Simulation summary

a pristine Hf-O bond near the interface of amorphous HfO₂ on one-layer MoS₂ (2.1 Å into the amorphous HfO2 from interface 1, total charge 0, reaction: Hf-O + HF → Hf-F + H-O) was studied in r²SCAN+rVV10 (remark: one path at one site in one model; the start was held apart, and is no minimum; not checked against measurements), where its ΔEIS vs. neutral site + HF(g) equals 0.12 eV.
Within r²SCAN+rVV10, a pristine Al-O bond near the interface of amorphous Al₂O₃ on one-layer MoS₂ (2.1 Å into the amorphous Al2O3 from interface 1, total charge 0, reaction: among the atoms of Al-O + HF, a step that breaks Al-O, Al-O, Al-O and O-H and forms Al-O, Al-O and O-H) (remark: one path at one site in one model; may include a change elsewhere in the stack; not checked against measurements) is found to have a ΔEIS vs. neutral site + HF(g) of -0.08 eV and an EFS − E(site⁰) − E(HF, gas) of -0.38 eV.
an O vacancy near the interface of SiO₂ on polar GaN surfaces (3.0 Å into the amorphous SiO2 from interface 1, the Ga face, (0001), of GaN against SiO2, total charge 0, reaction: among the atoms of Si-Si + HF, a step that breaks Ga-F, Si-Si and O-H and forms Ga-H, Si-F and Si-F) was studied in HISS (remark: one path at one site in one model; not checked against measurements), where its ΔEIS vs. neutral site + HF(g) equals -1.20 eV and its EFS − E(site⁰) − E(HF, gas) equals -2.45 eV.
an O vacancy near the interface of SiO2 on Si0.5Ge0.5(001) strained to Si (5.7 Å into the amorphous SiO2 from interface 1, total charge 0, reaction: Si-Si + HF → Si-F + H-Si) was studied in HISS (remark: one path at one site in one model; the reactants have a lower arrangement; not checked against measurements), where its ΔEIS vs. neutral site + HF(g) equals 0.11 eV.